Calculated properties

Within r2SCAN molecular dynamics, the recoil ejection of HfF from the surface of hydroxylated monoclinic HfO2(-111), with 2.3 terminal OH and 2.3 bridging OH per nm², then modified (OH replaced by F: 3.1 per nm²) (kick along the outward normal to the group HfF as a whole with ligands that it shared with its neighbours, which has 6 Hf-O and 1 F-Hf bonds to the surface and whose Hf lies 2.01 Å below the highest atom, 1.31 nm² cell at 0 K, one trajectory after a recoil of 20.18 eV, the departing fragment being the kicked atoms with any ligands that hung on them, less any that have broken away) (remark: may be off, as the trajectory didn't conserve energy well) is found to have a μ of the departing fragment within its integration spheres at 135.95 fs of 0.00 Bohr magnetons, a μ of the departing fragment within its integration spheres at 177.26 fs of 0.00 Bohr magnetons, a μ of the departing fragment within its integration spheres at 242.12 fs of 0.00 Bohr magnetons, a μ of the departing fragment within its integration spheres at 305.22 fs of 0.00 Bohr magnetons and a μ of the departing fragment within its integration spheres at 385.5 fs of 0.00 Bohr magnetons.